DFT results

* ZB GaAs, under biaxial strain of +3% in the (001) plane: SevenNet-0 (machine-learned potential) elastic strain energy 10.72 meV per atom, average in-plane stress (tensile positive) 2.366 GPa
* SnGe3Se4 in Cm, +2.25% shear strain between [001] and [010]: RPBE elastic strain energy 1.141 meV per atom, shear stress 0.634 GPa
* Hg3Zn5S8 in Pm, +3% uniaxial strain along [010]: PET-OMAD-S (machine-learned potential) elastic strain energy 3.750 meV per atom, applied uniaxial stress (σ > 0 for tension) 1.881 GPa
* GeBi2Te4, sheet, +1.5% biaxial strain in its plane: LDA elastic strain energy 3.534 meV per atom, average in-plane stress σ_2D (+ tensile, − compressive) 1.640 N/m
* Si2SnGe in P31m, #157, -3% (0001) biaxial strain, out-of-plane dimension fixed: SevenNet-0 (machine-learned potential) elastic strain energy 19.55 meV per atom, average in-plane stress (tensile positive) -4.599 GPa
* ZrNBr in Pmmn, #59, under biaxial strain of -0.8% in the (001) plane: MACE-MPA-0+D3(BJ) (machine-learned potential) elastic strain energy 1.433 meV per atom, average in-plane stress (tensile positive) -1.372 GPa
* Hg3S2Te in C2, +3.6% biaxial strain in the (100) plane, other dimensions held: PBE+D3 elastic strain energy 10.69 meV per atom, average in-plane stress (tensile positive) 1.351 GPa
* Sn4GeSi3 in Pmm2, #25, under biaxial strain of +2.4% in the (010) plane: rSCAN elastic strain energy 12.45 meV per atom, average in-plane stress (tensile positive) 2.837 GPa
* Ge3N4 in P31c, -2.4% biaxial strain in the (0001) plane, other dimensions held: PBEsol elastic strain energy 19.29 meV per atom, average in-plane stress (tensile positive) -10.69 GPa
* GeSiSb2O in Cc, +1% uniaxial strain along [001]: PBEsol elastic strain energy 0.259 meV per atom, applied uniaxial stress (σ > 0 for tension) 0.451 GPa
* hafnium platinum silicide (HfPtSi) in F-43m, #216, under biaxial strain of +1% in the (110) plane: PET-MAD-S 1.6 (machine-learned potential) elastic strain energy 3.225 meV per atom, average in-plane stress (tensile positive) 2.700 GPa
* Sn2Si4C3Ge3 in Cm, +2.4% biaxial strain in the (010) plane, other dimensions held: PET-OMat-S (machine-learned potential) elastic strain energy 13.70 meV per atom, average in-plane stress (tensile positive) 4.919 GPa
* cadmium tin oxide (CdSnO3) in C2/m, #12, uniaxial strain ∥ [010]: -1.2%: PBE elastic strain energy 1.175 meV per atom, applied uniaxial stress (σ > 0 for tension) -2.055 GPa
* indium gallium oxide (InGaO3) in R3c, #161, +5.4% shear, axes [1-100] and [11-20]: PET-OMAD-S (machine-learned potential) elastic strain energy 8.130 meV per atom, shear stress 4.358 GPa
* B4SbP3 in P-43m, #215, +3% (110) biaxial strain, out-of-plane dimension fixed: PET-OMat-S (machine-learned potential) elastic strain energy 24.56 meV per atom, average in-plane stress (tensile positive) 9.366 GPa
* Ga2AlP2As in P3m1, -2.4% biaxial strain in the (0001) plane: GFN1-xTB (tight binding) elastic strain energy 12.24 meV per atom, average in-plane stress (tensile positive) -3.830 GPa
* CdCl2, sheet, +1.6% biaxial strain in its plane: PBEsol elastic strain energy 1.915 meV per atom, average in-plane stress σ_2D (+ tensile, − compressive) 0.622 N/m
* L21 NbFe2Al, +1.5% (001) biaxial strain, out-of-plane dimension fixed: PBE elastic strain energy 8.267 meV per atom, average in-plane stress (tensile positive) 7.126 GPa
* strontium zirconium tin oxide (Sr2ZrSnO6) in C2/m, #12, under biaxial strain of +1.5% in the (001) plane: SevenNet-0 (machine-learned potential) elastic strain energy 4.827 meV per atom, average in-plane stress (tensile positive) 3.643 GPa
* orthorhombic RuTe2, uniaxial [100] strain of +3.6%, laterally clamped: PBE (remark: doubtful) elastic strain energy 14.88 meV per atom
* ReO3-type WO3, under biaxial strain of +0.5% in the (001) plane: rSCAN elastic strain energy 1.222 meV per atom, average in-plane stress (tensile positive) 3.435 GPa
* lanthanum yttrium aluminum oxide (La2YAl3O9) in Cmmm, #65, under biaxial strain of +2% in the (001) plane: MACE-MPA-0 (machine-learned potential) elastic strain energy 9.559 meV per atom, average in-plane stress (tensile positive) 6.853 GPa
* rubidium palladium telluride (Rb2Pd3Te4) in Fddd, #70, uniaxial strain ∥ [100]: +2%: MACE-MPA-0 (machine-learned potential) elastic strain energy 0.632 meV per atom, applied uniaxial stress (σ > 0 for tension) 0.329 GPa
* rhombohedral AlF3, +2.25% shear, axes [1-100] and [11-20]: PBEsol elastic strain energy 1.323 meV per atom, shear stress 1.690 GPa
* low quartz (SiO2), +3% (11-20) biaxial strain, out-of-plane dimension fixed: non-SCC DFTB (tight binding) elastic strain energy 5.373 meV per atom, average in-plane stress (tensile positive) 2.450 GPa
* hafnium titanium silicide (HfTiSi4) in Amm2, #38, uniaxial strain ∥ [100]: +1%: MACE-MPA-0 (machine-learned potential) elastic strain energy 1.288 meV per atom, applied uniaxial stress (σ > 0 for tension) 2.707 GPa
* Bi2O2Se in I4/mmm, +0.75% uniaxial strain along [001]: PBE elastic strain energy 0.231 meV per atom, applied uniaxial stress (σ > 0 for tension) 0.743 GPa
* lithium gallium aluminum germanide (Li2GaAlGe2) in R3m, #160, +3.6% shear, axes [11-20] and [0001]: SevenNet-l3i5+D3(BJ) (machine-learned potential) elastic strain energy 1.967 meV per atom, shear stress 0.995 GPa
* YTe in P-6m2, +2.25% biaxial strain in the (0001) plane, other dimensions held: MACE-MPA-0 (machine-learned potential) elastic strain energy 12.04 meV per atom, average in-plane stress (tensile positive) 2.734 GPa
* Al-Co-Pt-Ni compound AlCoPtNi in Pmmm, #47, uniaxial strain ∥ [001]: +2%: PET-OMat-S (machine-learned potential) elastic strain energy 1.783 meV per atom, applied uniaxial stress (σ > 0 for tension) 2.191 GPa
* Ta-V-Co compound TaVCo4 in F-43m, #216, uniaxial strain ∥ [001]: -3.6%: CHGNet 0.3.0 (machine-learned potential) elastic strain energy 5.113 meV per atom, applied uniaxial stress (σ > 0 for tension) -4.106 GPa
* scandium aluminum nitride (ScAlN2) in P4/mmm, #123, under biaxial strain of -0.8% in the (110) plane: PBE elastic strain energy 1.886 meV per atom, average in-plane stress (tensile positive) -3.589 GPa